We ran revTPSS on GeSiC in P3m1 and found that its density of electronic states g(E) within roughly 0.2 eV on either side of the Fermi level is 0.184 states/eV per atom. When a sheet of TiSeTe (+1% uniaxial strain along a shortest lattice vector) is calculated with PBE, the density of electronic states g(E) within roughly 0.2 eV on either side of the Fermi level is 0.415 states/eV per atom, the E_strained − E_unstrained is 0.417 meV per atom and the 2D uniaxial stress σ (positive in tension) is 0.482 N/m. When Na2ScBiSb in P4/nmm (+1.6% biaxial strain in the (001) plane) is calculated with PBEsol, the density of electronic states g(E) within roughly 0.2 eV on either side of the Fermi level is 0.876 states/eV per atom and the mean biaxial stress (tension positive) is 1.412 GPa. We ran revPBE on HfTi₃CP₃ in R3m (-1.5% strain applied along the [0001] axis) and found that its density of electronic states g(E) within roughly 0.2 eV on either side of the Fermi level is 0.501 states/eV per atom, its E_strained − E_unstrained is 1.831 meV per atom and its uniaxial normal stress (compression negative) is -2.531 GPa.